Simulation summary

W₇MoSe₁₆ (space group No. 187), excess electron self-trapped as a small polaron / r2SCAN+rVV10 (remark: no self-trapped carrier was found) / polaron binding energy: 0.00 eV
GaAl₂N₃ (space group No. 9), hole trapped by its own lattice distortion / DFT-r2SCAN (remark: no self-trapped carrier was found) / polaron binding energy: 0.00 eV